At the PBEsol level, adsorbed S* on the (111) facet of cubic Cu [Fm-3m] (unreconstructed, with the A step (close-packed, with a square microfacet), on the vicinal (557) surface with terraces 12.4 Å wide, one S per 7.6 Å of step, with S in the terrace's middle, in an fcc hollow, bonded to 3 Cu of the terrace) (remark: converged only to about 0.04 eV) shows a WF shift vs. the pristine surface of 0.19 eV. At the PBEsol level, adsorbed F* on the (0001) facet of hexagonal Ru [P63/mmc] (unreconstructed, with the B step (close-packed, with a triangular microfacet), on the vicinal (01-19) surface with terraces 10.5 Å wide on average, between A and B steps in turn, one F per 8.1 Å of step, with F in the terrace's middle, in an fcc hollow, bonded to 3 Ru of the terrace) (remark: converged only to about 0.04 eV) shows a WF shift vs. the pristine surface of 0.07 eV. According to PBEsol, adsorbed C* on the (110) facet of cubic Mo [Im-3m] (unreconstructed, with the step along [1-11], on the vicinal (5 4 -1) surface with terraces 11.5 Å wide, one C per 8.1 Å of step, with C at the step, bonded to 2 Mo of the step's edge and 2 Mo of the terrace) (remark: converged only to about 0.04 eV) has a WF shift vs. the pristine surface of -0.05 eV. At the PBEsol level, the cadmium impurity atom on the (111) facet of cubic Ni [Fm-3m] (unreconstructed, with the B step (close-packed, with a triangular microfacet), on the vicinal (332) surface with terraces 11.3 Å wide, one Cd per 7.3 Å of step, with Cd in place of a top-layer Ni atom in the terrace's middle) (remark: converged only to about 0.04 eV) shows a WF shift vs. the pristine surface of -0.12 eV.